According to HISS, TiNbGe2As2 [P4mm] has an electronic density of states near the Fermi level (within about 0.2 eV) of 0.201 states/eV per atom.
According to HSE06 hybrid DFT, Fe₅Pb [P3̄m1] has an electronic density of states near the Fermi level (within about 0.2 eV) of 0.270 states/eV per atom, a spin polarisation in the vicinity of the Fermi level of -11.14 %, a G_VRH of 47.01 GPa, a VRH Young's modulus of 122.2 GPa, a C11 of 205.9 GPa and a C12 of 79.54 GPa.
At the HSE06 hybrid DFT level, Heusler NbNi₂Ga [Fm3̄m] shows an electronic density of states near the Fermi level (within about 0.2 eV) of 0.365 states/eV per atom and a mean carrier speed at the Fermi energy of 4.939 10⁵ m/s.
At the rMS-RPBEl level, RuCoNiAl₃ [P4mm] shows an electronic density of states near the Fermi level (within about 0.2 eV) of 0.350 states/eV per atom.
According to rVV10, Nb₅VMo₂ [C2] (-4.5% uniaxial strain along [100]) has an electronic density of states near the Fermi level (within about 0.2 eV) of 0.957 states/eV per atom.
At the rev-vdW-DF2 level, NbVMo [P3m1] shows an electronic density of states near the Fermi level (within about 0.2 eV) of 1.084 states/eV per atom and a mean carrier speed at the Fermi energy of 4.032 10⁵ m/s.
According to vdW-DF3-opt1, SrPdAl3 [I4mm] has an electronic density of states near the Fermi level (within about 0.2 eV) of 0.460 states/eV per atom.
At the r2SCAN meta-GGA level, BaMgPd₂Zn₂ [P3̄m1] (+1% biaxial strain in the (11-20) plane) shows an electronic density of states near the Fermi level (within about 0.2 eV) of 0.401 states/eV per atom, a ΔE vs. the undeformed cell of 0.775 meV atom⁻¹ and a mean in-plane stress σ_∥ (positive = tensile) of 0.667 GPa.
According to DFT-LDA, NaCl-type GaTe (+0.75% biaxial strain in the (001) plane) has an electronic density of states near the Fermi level (within about 0.2 eV) of 0.388 states/eV per atom, a mean carrier speed at the Fermi energy of 11.71 10⁵ m/s, a ΔE vs. the undeformed cell of 0.827 meV atom⁻¹ and a mean in-plane stress σ_∥ (positive = tensile) of 0.785 GPa.
According to OFR2, Ni2Si3 [P63/mmc] has an electronic density of states near the Fermi level (within about 0.2 eV) of 0.276 states/eV per atom.
At the OFR2 level, LaTiPd₂Zn [I4̄m2] shows an electronic density of states near the Fermi level (within about 0.2 eV) of 1.164 states/eV per atom.
At the DFT-LDA level, Cd₄Se₃Te [R3̄m] shows an electronic density of states near the Fermi level (within about 0.2 eV) of 0.258 states/eV per atom.